Compound	System	Theory	Remark	Result
third transition state in the aqueous cleavage of the Ge-O bond of Ge(OH)3-OSiH3 (a cluster model of SiGe's oxide) by HCl	3 further explicit waters, etchant at 1 mol/L, its parts already together, associative path; at this point: Ge-O breaks	B3LYP-D4/C-PCM	-	length of the Ge–O bond to the leaving group 2.389 Å; magnitude of the imaginary vibrational frequency 91 cm⁻¹
amorphous mixed oxide of indium, gallium and zinc in the atomic proportions 3:1:2	Zn atom (bonded to 5 O at 1.95 to 2.23 Å), defect-free, quenched sample 7	LAK on r²SCAN geometries	such values missed their lab check; a learned potential made the glass	⁶⁷Zn quadrupolar coupling constant C_Q 26.2 MHz
amorphous carbon-doped silicon oxide (SiCOH) with a methyl/Si molar ratio of two thirds (represented by Si27C18O45H54)	reaction Si-O + HCl → Si-Cl + H-O of one molecule with one Si-O bond, at one 1.64 Å bond picked for a low product, with the attacked Si bonded to 3 O and 1 C, and the leaving O to 2 Si at an angle of 140° to the bond	r²SCAN on r²SCAN+rVV10 geometries	the same calculation in r2SCAN+rVV10 missed its lab check on reaction energies; the glass is a bond-switching model	energy of the product minus that of the free molecule plus the empty glass -0.01 eV
dissociation of adsorbed AlH(CH3)2I into Al(CH3)2I* and H* on Al-terminated Al3Ti(110)	-	r²SCAN+rVV10//rev-vdW-DF2	the same calculation in rev-vdW-DF2 missed its lab check; a bond is so stretched that an adsorbate may be little more than its pieces; the top lies below the separated reactants or products	E_a from the adsorbed reactant 0.07 eV